Computed values

Task: estimate the r2SCAN with hybrid band edges result for the interface between amorphous Hf0.6Sc0.4O1.54N0.17 and GaN (remark: a learned potential made the glass; this method failed a lab check: barrier for electrons).
Answer: conduction band offset (Hf0.6Sc0.4O1.54N0.17 minus GaN) 1.497 eV

Task: estimate the r2SCAN result for the crystalline MoZrC2/amorphous Al2O3 interface (remark: a learned potential made the glass).
Answer: vacuum work function of the separated metal slab 3.441 eV and unrelaxed W_ad 1.492 J m-2

Task: estimate the r2SCAN+rVV10 with HSE06 band edges result for LaCuOS(001) on top of AlInN2(100) [wurtzite (11-20)].
Answer: VBO (LaCuOS relative to AlInN2) 0.56 eV and CBO (LaCuOS relative to AlInN2) 0.90 eV

Q: What does r2SCAN+rVV10 give for a CuAu3(111)/Ir(111) stack?
A: The separation work is 3.42 J m-2, the shortest nearest-neighbor distance across the interface is 2.71 Å and the work function of CuAu3 minus that of Ir is -0.30 eV.

Task: estimate the r2SCAN+rVV10 result for P-3m1 Ag2F(01-11) on P-3m1 CaMg2Sb2(0001).
Answer: shortest nearest-neighbor distance across the interface 1.88 Å and interface dipole barrier 0.91 eV

Task: estimate the r2SCAN+rVV10 result for the Sc2O3(110)/Ni(111) interface (remark: this method failed a lab check: a work of adhesion's change between two substrates).
Answer: ideal work of separation (W_sep) 1.41 J m-2, adhesion work (no more than twice the surface energy of the metal) 1.41 J m-2 and contact angle (CA) 116 degrees

Q: What does HSE06 with spin–orbit coupling give for the Ge/Si0.15625Ge0.75Sn0.09375 heterojunction, (001) orientation, at the in-plane lattice constant of Ge?
A: The CBO (Si0.15625Ge0.75Sn0.09375 relative to Ge) is 0.023 eV, the VBO (Ge relative to Si0.15625Ge0.75Sn0.09375) is -0.052 eV, the calculated energy gap of Ge is 0.716 eV and the calculated energy gap of Si0.15625Ge0.75Sn0.09375 is 0.687 eV.

Task: estimate the r2SCAN+rVV10 result for a V3Ge(100)/PtCoO2(0001) stack.
Answer: separation work 6.35 J m-2, shortest nearest-neighbor distance across the interface 2.48 Å and work function of V3Ge minus that of PtCoO2 -1.06 eV